crystal	space group	theory	bandgap calculated with spin–orbit coupling (SOC) [eV]
Sc5Co4Pt	P4/mmm	DFT (r2SCAN)	0.00
orthorhombic Fe2 Pt1	Immm, No. 71	DFT (r2SCAN)	0.00